We ran PBEsol on monoclinic W₆Si₃C₂N (#3) and found that its volume is 12.8 A^3/atom.

When monoclinic NaBiTi₂O₆ (#12) is calculated with PBEsol, the volume is 15.2 A^3/atom.